We ran PBEsol on Fe_{Pd} (site 1 of 2) in D022 TaPd3 (1 of 27 replaced) and found that its lattice constant a is 3.865 Å, its lattice constant c is 7.956 Å, its mean distance from the doped site to its 12 nearest neighbours is 2.725 Å and its change in volume per atom is -0.505 %. We ran r²SCAN on Sc3SiSe [P21/m, no. 11] and found that its lattice constant a is 7.630 Å, its lattice constant b is 3.783 Å, its lattice constant c is 7.643 Å, its density is 3.656 g/cm³, its mean distance to the nearest neighbour is 2.711 Å and its β of the conventional cell is 95.13 °. When BaGa [R-3m, no. 166] is calculated with r²SCAN, the lattice constant a is 4.452 Å and the lattice constant c is 27.57 Å. When Pb_{Cu} in CuBS2 [I-42d, no. 122] (10% Pb-doped) is calculated with r²SCAN, the lattice constant a is 5.104 Å, the lattice constant c is 8.960 Å, the mean distance from the doped site to its 4 nearest neighbours is 2.681 Å and the change in volume per atom is 3.784 %.